r²SCAN predicts that polar orthorhombic (Pca21) ZrO2 with uncompensated vacancies on 1.56% of the O sites (clamped to the polar phase's (001) plane at -2% biaxial strain, in its own lowest orientation, Zr32O63 cell) (remark: not checked against measurements) has a computed band gap (counting any defect levels) of 1.65 eV.
harmonic transition-state theory on r2SCAN+rVV10//rev-vdW-DF2 gives H2* dissociation to 2 H* on IrAl(110) (Al/Ir termination, 8.8 CH3/nm² precoverage) (cell cross-section 1.02 nm^2) (remark: the same calculation in rev-vdW-DF2 missed its lab check on clean surfaces' barriers; the barrier may be too low, as DFT didn't follow the whole path) a log10 of the rate constant of the forward reaction in s⁻¹ at 200 °C of -3.5, a log10 of the rate constant of the forward reaction in s⁻¹ at 300 °C of -1.3, a log10 of the rate constant of the forward reaction in s⁻¹ at 400 °C of 0.3, a log10(k_rev/s⁻¹) at 300 °C, per site at unit coverages of -6.7 and a log₁₀ of the reaction probability per gas-surface collision at 300 °C, without blocking by the layer of -13.0.
r2SCAN+rVV10 gives the etch step (*Si)(*SiH)2Si• + IF5(g) → (*Si)(*SiH)2SiF + IF4(g) (the dangling bond taking F from IF5) on hydrogen-terminated silicon (110) with one Si-H bond per top-layer atom (supercell cross-section 1.25 nm²) (remark: its k-points omit Γ, so the gap may be too wide) an E_LUMO − E_vac of the slab (after the step, any gaseous product desorbed) of -3.37 eV.
DD-RSH-CAM gives the Au_{Ga} defect in luzonite Ga0.75Al0.25As (chemically ordered alloy) (remark: spin-orbit coupling matters here, and is left out; less sure for a partly filled d or f shell) a (-1/-2) thermodynamic transition level above the valence band edge of 0.83 eV and a (-1/-2) thermodynamic transition level below the conduction band edge of 1.06 eV.
HSE06 ΔSCF on r2SCAN geometries gives a nearest-neighbor Cl_{O}–Ta_{Zr} pair in monoclinic ZrO2 (charge -2, on the O site with 3 Zr at 2.05 to 2.16 Å, atom: O with 3 Zr at 2.04 to 2.34 Å and 1 Ta at 2.18 Å, 2.2 Å from the defect) (remark: such values missed their lab check) an O 1s XPS chemical shift vs. the equivalent site in the defect-free crystal of -0.80 eV and an O 1s core-level shift with respect to the site-averaged pristine bulk value of -0.55 eV.
HSE06 predicts that missing O atom near the interface of amorphous La2O3 with amorphous HfO2 (d = 0.4 Å from interface 2 into a-HfO2, first shell 3 Hf / 1 La) (remark: one site in one model; a metastable level; the glass itself may hold the carrier; not converged with the cell's size; a lower structure may be missing; this method missed its lab check) has an ε(+2/+1) − E_VBM, a-La2O3 of 3.82 eV, a trap depth below the conduction band of amorphous La2O3, +2/+1 transition of 0.90 eV, an ε(+2/+1) − E_VBM, a-HfO2 of 4.56 eV and a trap depth below the conduction band of amorphous HfO2, +2/+1 transition of 0.99 eV.
r2SCAN+rVV10 on r2SCAN geometries gives interstitial Rh in amorphous Nb2O5 (total charge -1, E_F halfway between the band edges, sample mean over cells with the metal at each cell's lowest-energy site) (remark: not checked against measurements; a learned potential made the glass; the glass settled further in some cells) a solution energy referenced to bulk Rh of 2.79 eV and a solution energy relative to an isolated Rh atom of -3.00 eV.
r2SCAN+rVV10 gives the band of the in-plane vibration of H bonded to three W (mixed with the up-and-down vibration of H bonded to three W; the higher in wavenumber of 2 such; one mode per cell) at the reacting site after the step aniline → NHPh* + H* (aniline dissociates at a bond to H) on bare W(110) (1.1 nm² cell) (remark: such values missed their lab check in r2SCAN+rVV10; the product may have lower forms) a wave number (harmonic) of 876 cm-1 and a harmonic freq. (deuterated, H → D) of 620 cm-1.